Relaxed structures from a DFT study of O on As's site at the Al core of the 30° Shockley partial in AlAs (F-43m)

They can include metastable forms and reference structures, such as a clean host or a free molecule. Learned potentials proposed many of the starting structures, and made any amorphous part.

The defect in the dipole's cell (Al288As287O, charge -1), relaxed in r2SCAN:
576
Lattice="21.4726 -19.6914 0.9582 20.3661 19.6914 -0.876 0 0 16.0645" pbc="T T T"
As 12.512 9.421 -0.385
Al 14.846 10.236 -0.26
Al 28.787 10.258 -0.289
As 17.213 6.14 -0.208
As 24.196 6.138 -0.16
Al 19.536 6.954 -0.169
Al 26.502 6.968 -0.212
As 19.517 9.414 -0.185
As 26.478 9.421 -0.216
Al 21.838 10.235 -0.173
As 14.873 12.704 -0.237
Al 17.21 13.512 -0.157
Al 24.171 13.522 -0.165
As 21.965 2.86 -0.088
Al 24.276 3.682 -0.102
As 21.85 12.694 -0.141
As 17.27 15.973 -0.07
As 24.215 15.979 -0.09
Al 15.085 0.403 0.031
Al 19.607 16.804 -0.04
As 12.784 -0.42 0.098
Al 26.919 -2.859 0.217
As 31.68 -3.581 0.346
Al 12.936 -2.868 0.265
Al 10.696 -6.11 0.476
Al 31.668 -6.076 0.464
As 10.635 -3.652 0.481
As 8.407 -6.989 0.613
Al 6.175 -2.88 0.729
Al 34.001 -2.754 0.797
As 6.354 -0.421 0.864
Al 4.059 0.413 0.95
As 41.246 -0.423 1.075
Al 38.959 0.414 1.124
As 34.131 -0.262 1.183
As 4.246 2.877 1.203
O 32.524 2.906 1.187
Al 34.265 3.606 1.336
Al 6.609 3.676 1.272
As 6.656 6.147 1.366
As 34.511 6.076 1.495
Al 9.004 6.93 1.541
Al 11.346 10.268 1.599
As 11.402 2.793 1.661
As 13.696 6.124 1.703
Al 29.964 6.976 1.658
As 29.954 9.424 1.693
Al 13.727 3.649 1.78
Al 27.747 3.707 1.836
As 20.71 6.136 1.846
As 27.665 6.154 1.792
Al 16.025 6.948 1.786
Al 23.024 6.957 1.842
As 16.018 9.415 1.76
As 22.998 9.412 1.832
Al 18.348 10.23 1.819
Al 25.312 10.236 1.798
As 25.312 12.688 1.832
As 30.251 -0.273 1.922
As 18.462 2.862 1.885
As 25.451 2.861 1.908
Al 20.777 3.678 1.904
As 18.368 12.692 1.852
Al 20.694 13.516 1.875
Al 23.078 16.813 1.939
As 16.299 -0.418 2.039
As 23.26 -0.423 2.03
Al 18.596 0.405 2.018
Al 25.56 0.401 1.995
As 20.748 15.976 1.958
Al 11.591 0.349 2.129
Al 32.284 1.223 2.098
As 18.728 -16.816 2.206
Al 21.058 -15.986 2.171
As 21.138 -13.525 2.244
Al 21.134 -6.159 2.242
As 21.082 -3.699 2.17
Al 16.415 -2.873 2.184
Al 23.398 -2.88 2.174
Al 16.476 -12.754 2.295
Al 23.469 -12.703 2.253
As 16.505 -10.286 2.323
As 23.497 -10.238 2.278
Al 18.825 -9.446 2.279
Al 25.83 -9.421 2.32
As 18.816 -6.984 2.258
As 25.833 -6.95 2.289
Al 14.174 -6.153 2.329
As 14.118 -3.703 2.264
As 28.147 -3.629 2.262
Al 30.478 -2.739 2.286
Al 11.891 -9.423 2.441
Al 28.164 -6.111 2.356
As 30.496 -10.273 2.458
As 11.865 -6.975 2.452
As 32.838 -6.936 2.5
Al 7.259 -6.176 2.642
Al 9.562 -2.849 2.6
Al 35.174 -6.127 2.705
As 7.272 -3.735 2.719
As 35.216 -3.648 2.778
Al 37.582 -2.876 2.895
As 2.865 -0.412 2.948
Al 7.488 0.401 2.931
Al 0.565 0.415 3.013
As 37.776 -0.417 3.1
As 9.647 -0.527 3.241
Al 35.48 0.39 3.168
As 7.765 2.855 3.294
As 35.482 2.874 3.352
Al 33.451 6.982 3.526
Al 10.152 3.575 3.599
As 10.171 6.073 3.582
As 12.51 9.418 3.631
As 31.128 6.184 3.659
Al 12.499 6.932 3.685
Al 28.784 10.236 3.711
As 14.954 2.844 3.819
As 17.213 6.136 3.807
Al 19.536 6.951 3.847
Al 26.496 6.967 3.804
As 19.516 9.41 3.83
As 26.473 9.415 3.796
Al 14.84 10.244 3.751
Al 21.837 10.231 3.843
As 14.86 12.721 3.768
Al 28.981 0.365 3.935
As 28.82 2.839 3.874
As 21.958 2.858 3.92
Al 17.271 3.676 3.875
Al 24.263 3.682 3.903
As 24.192 6.137 3.851
As 21.846 12.689 3.876
Al 17.201 13.518 3.857
Al 24.165 13.515 3.853
As 17.252 15.981 3.945
As 24.202 15.973 3.932
As 19.791 -0.419 4.03
As 26.688 -0.426 4.03
Al 22.088 0.4 4.023
Al 19.591 16.809 3.974
As 12.896 -0.445 4.133
Al 15.168 0.389 4.063
As 22.209 -16.812 4.164
Al 17.494 -15.994 4.18
Al 24.553 -15.992 4.175
As 17.603 -3.7 4.188
As 24.585 -3.698 4.202
Al 19.907 -2.875 4.163
Al 26.905 -2.87 4.236
Al 30.971 3.835 4.155
As 17.64 -13.539 4.289
As 24.625 -13.526 4.259
Al 19.969 -12.714 4.252
Al 26.965 -12.716 4.325
As 19.995 -10.253 4.283
As 26.995 -10.242 4.342
Al 15.369 -9.436 4.338
Al 22.32 -9.431 4.28
As 15.349 -6.985 4.321
As 22.311 -6.971 4.257
Al 17.656 -6.155 4.262
Al 24.636 -6.156 4.282
Al 12.978 -2.895 4.295
As 13.059 -10.267 4.418
Al 29.331 -9.425 4.442
As 29.344 -6.939 4.388
As 31.701 -3.582 4.356
Al 10.734 -6.212 4.512
Al 31.671 -6.077 4.473
As 10.71 -3.784 4.546
As 8.414 -7.013 4.625
Al 6.154 -2.879 4.751
Al 34.054 -2.827 4.798
Al 32.246 0.895 4.786
As 6.271 -0.415 4.917
Al 3.997 0.419 4.995
As 41.201 -0.414 5.08
Al 38.898 0.414 5.145
As 34.299 -0.389 5.168
As 4.231 2.88 5.227
Al 6.593 3.679 5.295
As 6.65 6.148 5.388
Al 34.583 3.803 5.475
As 34.598 6.231 5.533
Al 8.999 6.927 5.556
Al 11.342 10.266 5.613
As 11.386 2.758 5.671
As 13.689 6.105 5.717
Al 29.952 6.996 5.718
As 29.951 9.433 5.703
Al 13.725 3.626 5.792
As 27.656 6.152 5.808
Al 16.02 6.94 5.798
As 16.012 9.41 5.769
As 22.996 9.405 5.848
Al 18.343 10.224 5.834
Al 25.31 10.222 5.817
As 25.302 12.671 5.848
As 30.312 -0.306 5.901
As 18.474 2.863 5.899
As 25.399 2.855 5.929
As 32.325 3.041 5.921
Al 20.786 3.679 5.921
Al 27.678 3.705 5.896
As 20.714 6.135 5.862
Al 23.027 6.951 5.862
As 18.361 12.686 5.862
Al 20.687 13.509 5.889
Al 18.652 0.408 6.038
Al 25.536 0.398 6.032
As 20.733 15.969 5.967
Al 23.057 16.808 5.955
As 16.377 -0.429 6.057
As 23.243 -0.425 6.052
Al 11.598 0.311 6.102
As 18.671 -16.81 6.176
Al 21.02 -15.989 6.162
As 21.084 -3.692 6.185
Al 16.454 -2.884 6.2
Al 23.397 -2.879 6.191
As 21.124 -13.527 6.253
Al 16.542 -12.673 6.32
Al 23.458 -12.707 6.266
As 16.536 -10.226 6.343
As 23.49 -10.242 6.292
Al 18.85 -9.415 6.296
Al 25.824 -9.426 6.34
As 18.827 -6.962 6.274
As 25.827 -6.956 6.306
Al 14.2 -6.182 6.345
Al 21.142 -6.148 6.258
As 14.167 -3.733 6.278
As 28.141 -3.644 6.275
Al 30.472 -2.761 6.291
Al 28.158 -6.12 6.374
As 30.493 -10.277 6.473
Al 11.916 -9.49 6.459
As 11.915 -7.063 6.465
As 32.833 -6.939 6.515
Al 9.563 -3.029 6.609
Al 7.25 -6.212 6.652
Al 35.171 -6.14 6.732
As 7.241 -3.771 6.734
As 35.21 -3.669 6.824
Al 37.567 -2.875 6.918
As 2.807 -0.417 6.97
Al 0.527 0.42 7.018
Al 7.343 0.402 6.996
As 37.701 -0.411 7.135
As 9.534 -0.629 7.222
Al 35.399 0.453 7.24
As 7.767 2.837 7.312
As 35.656 2.904 7.458
Al 10.166 3.569 7.617
As 10.169 6.066 7.595
Al 33.439 7.001 7.578
As 12.507 9.413 7.644
As 31.11 6.241 7.722
Al 12.499 6.928 7.697
Al 28.782 10.23 7.737
As 14.969 2.849 7.83
As 17.217 6.141 7.822
Al 26.5 6.957 7.835
As 19.515 9.411 7.847
As 26.474 9.406 7.816
Al 14.841 10.231 7.766
As 14.865 12.7 7.784
Al 29.043 0.444 7.89
As 21.954 2.857 7.947
As 28.84 2.892 7.889
Al 17.286 3.68 7.889
Al 24.255 3.681 7.943
Al 31.079 3.815 7.865
As 24.194 6.135 7.873
Al 19.541 6.951 7.864
Al 21.838 10.227 7.862
As 21.839 12.685 7.892
Al 17.201 13.509 7.87
Al 24.159 13.506 7.87
As 24.181 15.962 7.944
As 26.742 -0.406 8.025
Al 15.215 0.397 8.039
As 17.256 15.97 7.953
Al 19.589 16.802 7.988
As 12.962 -0.465 8.06
As 19.801 -0.417 8.069
Al 22.095 0.401 8.057
As 22.185 -16.807 8.162
Al 17.603 -15.982 8.242
Al 24.532 -15.986 8.189
As 17.617 -3.696 8.219
As 24.59 -3.688 8.218
Al 19.918 -2.872 8.187
Al 26.912 -2.859 8.247
As 17.668 -13.52 8.315
As 24.616 -13.523 8.275
Al 19.985 -12.699 8.276
As 20.004 -10.239 8.302
Al 22.326 -9.423 8.299
As 22.314 -6.962 8.275
Al 17.667 -6.15 8.287
Al 24.638 -6.149 8.299
Al 13.016 -2.921 8.288
Al 26.96 -12.726 8.35
As 26.992 -10.252 8.361
Al 15.38 -9.425 8.368
As 15.361 -6.977 8.353
As 29.34 -6.949 8.405
As 31.688 -3.585 8.381
As 13.071 -10.256 8.466
Al 29.327 -9.432 8.458
Al 10.76 -6.311 8.497
Al 31.666 -6.078 8.49
As 10.783 -3.906 8.501
As 8.415 -7.023 8.637
Al 6.128 -2.892 8.769
Al 34.041 -2.811 8.839
As 6.173 -0.428 8.97
Al 3.923 0.426 9.015
As 41.204 -0.424 9.088
Al 38.919 0.413 9.136
As 34.196 -0.362 9.23
As 4.218 2.88 9.239
Al 6.601 3.646 9.327
As 6.65 6.123 9.41
Al 34.551 3.763 9.511
As 34.592 6.205 9.565
Al 8.998 6.917 9.574
Al 11.34 10.261 9.628
As 11.439 2.8 9.684
As 13.704 6.133 9.73
Al 29.95 7.027 9.748
As 29.947 9.459 9.739
As 9.6 -0.637 9.809
As 32.254 3.032 9.789
Al 13.759 3.664 9.803
As 27.667 6.145 9.837
Al 16.032 6.954 9.816
As 16.016 9.42 9.79
Al 25.32 10.225 9.837
As 30.078 -0.424 9.936
As 18.478 2.867 9.922
Al 27.715 3.689 9.924
As 20.719 6.137 9.882
Al 23.035 6.951 9.885
As 23.003 9.407 9.867
Al 18.346 10.23 9.851
As 18.358 12.691 9.882
As 25.313 12.676 9.861
Al 20.684 13.51 9.907
Al 11.802 0.368 10.034
Al 25.573 0.402 10.039
As 25.423 2.858 9.957
Al 20.794 3.68 9.95
As 20.725 15.968 9.987
Al 23.048 16.804 9.972
As 16.348 -0.417 10.082
As 23.269 -0.419 10.073
Al 18.634 0.411 10.063
As 18.744 -16.818 10.225
Al 21.061 -15.985 10.196
As 21.088 -3.688 10.21
Al 16.453 -2.873 10.221
Al 23.402 -2.875 10.21
As 21.136 -13.523 10.275
Al 16.535 -12.681 10.342
Al 23.462 -12.704 10.287
As 23.489 -10.242 10.311
Al 18.851 -9.415 10.317
As 18.829 -6.96 10.3
As 25.812 -6.971 10.323
Al 21.144 -6.145 10.279
As 14.166 -3.717 10.304
As 28.099 -3.688 10.294
Al 30.419 -2.831 10.323
Al 32.208 0.654 10.35
As 16.537 -10.23 10.37
Al 25.819 -9.435 10.358
Al 14.198 -6.167 10.367
Al 28.139 -6.15 10.39
As 30.491 -10.286 10.489
Al 11.913 -9.469 10.498
As 11.912 -7.043 10.507
As 32.833 -6.945 10.53
Al 9.598 -3.026 10.456
Al 7.263 -6.203 10.671
Al 35.177 -6.16 10.745
As 7.269 -3.755 10.733
As 35.233 -3.697 10.825
Al 37.589 -2.89 10.933
Al 7.546 0.332 10.931
As 2.766 -0.423 10.992
Al 0.496 0.421 11.045
As 37.806 -0.436 11.14
Al 35.514 0.369 11.223
As 7.824 2.788 11.322
As 35.68 2.848 11.455
Al 10.195 3.572 11.639
As 10.179 6.069 11.609
Al 33.44 7.016 11.596
As 31.116 6.257 11.744
Al 12.505 6.937 11.715
As 12.509 9.421 11.662
As 14.963 2.861 11.85
Al 31.148 3.83 11.815
As 17.218 6.143 11.839
As 26.482 9.41 11.84
Al 14.842 10.241 11.789
Al 28.793 10.234 11.777
As 14.861 12.712 11.815
As 28.904 2.857 11.909
Al 17.281 3.682 11.907
As 24.206 6.135 11.896
Al 19.541 6.954 11.88
Al 26.516 6.958 11.855
As 19.518 9.413 11.862
Al 21.839 10.231 11.876
As 21.846 12.689 11.905
Al 17.2 13.512 11.894
Al 24.165 13.514 11.881
As 24.201 15.969 11.948
Al 29.001 0.378 11.996
As 21.979 2.862 11.974
Al 24.294 3.679 11.977
As 17.254 15.972 11.986
Al 19.591 16.805 12.014
As 12.878 -0.436 12.113
As 19.792 -0.41 12.09
As 26.7 -0.422 12.078
Al 15.154 0.404 12.059
Al 22.096 0.405 12.072
As 22.199 -16.81 12.199
Al 24.542 -15.987 12.215
As 17.607 -3.685 12.244
As 24.579 -3.697 12.239
Al 19.913 -2.867 12.208
Al 17.608 -15.992 12.254
As 17.672 -13.529 12.33
As 24.619 -13.523 12.295
Al 19.987 -12.703 12.294
As 20.005 -10.243 12.321
Al 22.325 -9.426 12.317
As 22.311 -6.966 12.294
Al 24.634 -6.155 12.318
Al 17.662 -6.141 12.308
Al 12.981 -2.892 12.294
Al 26.898 -2.872 12.27
Al 26.964 -12.728 12.366
As 26.994 -10.254 12.376
Al 15.377 -9.412 12.388
As 15.353 -6.962 12.379
As 29.342 -6.953 12.42
As 31.702 -3.589 12.396
As 13.069 -10.235 12.5
Al 29.33 -9.435 12.475
Al 10.736 -6.207 12.503
Al 31.67 -6.082 12.506
As 10.717 -3.777 12.488
As 8.419 -7.012 12.664
Al 6.151 -2.874 12.774
Al 34.083 -2.862 12.841
As 6.232 -0.413 12.898
Al 32.288 0.638 12.937
Al 3.967 0.42 12.982
As 41.209 -0.422 13.139
Al 38.917 0.409 13.191
As 4.241 2.876 13.249
As 34.43 -0.459 13.266
Al 6.625 3.632 13.326
As 6.66 6.116 13.414
Al 34.586 3.744 13.476
As 34.598 6.192 13.568
Al 9.004 6.92 13.587
Al 11.342 10.266 13.648
As 11.432 2.808 13.71
As 13.704 6.136 13.748
As 9.457 -0.556 13.78
As 32.319 2.953 13.755
Al 13.746 3.667 13.825
Al 16.032 6.955 13.832
Al 29.99 6.966 13.798
As 16.021 9.42 13.806
As 29.959 9.421 13.778
Al 25.314 10.234 13.85
As 18.466 2.865 13.937
Al 27.821 3.689 13.945
As 20.713 6.136 13.896
As 27.686 6.142 13.86
Al 23.028 6.955 13.895
As 23 9.411 13.882
Al 18.35 10.231 13.867
As 18.37 12.692 13.898
As 25.31 12.685 13.876
Al 20.696 13.515 13.922
As 30.271 -0.369 13.998
As 25.496 2.868 13.993
Al 20.783 3.678 13.96
As 20.75 15.974 14.002
Al 23.079 16.811 13.983
As 16.294 -0.41 14.106
As 23.256 -0.417 14.097
Al 11.635 0.356 14.086
Al 18.597 0.408 14.078
Al 25.554 0.407 14.072
Al 21.053 -15.989 14.221
As 21.086 -3.688 14.227
Al 16.42 -2.866 14.24
Al 23.401 -2.873 14.229
As 18.727 -16.819 14.257
As 21.133 -13.527 14.296
Al 16.534 -12.684 14.349
Al 23.462 -12.706 14.306
As 23.491 -10.243 14.329
Al 18.85 -9.416 14.332
As 18.828 -6.961 14.315
As 25.82 -6.964 14.338
Al 21.142 -6.145 14.296
As 14.123 -3.692 14.326
As 28.12 -3.672 14.305
Al 30.442 -2.8 14.329
As 16.537 -10.232 14.381
Al 25.822 -9.43 14.371
Al 14.175 -6.145 14.387
Al 28.149 -6.138 14.402
As 30.494 -10.282 14.506
Al 11.891 -9.417 14.514
As 11.869 -6.968 14.53
Al 9.545 -2.856 14.476
As 32.832 -6.938 14.552
Al 7.256 -6.18 14.682
As 7.266 -3.743 14.745
Al 35.172 -6.144 14.782
As 35.212 -3.674 14.888
Al 7.543 0.371 14.907
Al 37.574 -2.882 14.961
As 2.855 -0.416 15.006
Al 0.566 0.416 15.064
As 37.764 -0.425 15.198
Al 35.476 0.43 15.301
As 7.804 2.821 15.35
As 35.643 2.881 15.484
Al 10.178 3.586 15.65
As 10.177 6.08 15.629
Al 33.429 7.009 15.59
Al 12.505 6.938 15.733
As 31.175 6.076 15.779
As 14.949 2.859 15.869
Al 31.412 3.595 15.925
Al 17.27 3.678 15.925
Al 29.05 0.426 15.973
As 29.042 2.881 15.979
As 19.776 -0.416 16.095
As 26.751 -0.408 16.072
Al 22.076 0.403 16.083
As 22.211 -16.811 16.215
Al 24.555 -15.992 16.223
Al 19.9 -2.873 16.219
Al 17.591 -15.984 16.285
As 17.662 -13.529 16.345
As 24.627 -13.526 16.309
Al 19.982 -12.704 16.312
As 20.003 -10.245 16.336
Al 22.326 -9.425 16.333
As 22.316 -6.964 16.309
Al 17.651 -6.149 16.319
Al 24.641 -6.148 16.332
As 17.594 -3.693 16.251
As 24.596 -3.687 16.253
Al 26.97 -12.724 16.369
As 26.997 -10.25 16.387
Al 15.369 -9.423 16.396
As 15.343 -6.971 16.384
As 29.343 -6.944 16.437
As 13.058 -10.24 16.493
Al 29.331 -9.429 16.491
